Computed values

Al8N4AsP3 (Cm) by AM05 (remark: doubtful: it includes the strain energy of another functional's geometry) -> energy of mixing from Al2NP and Al2NAs in the Pmn21 structure 2.384 meV/atom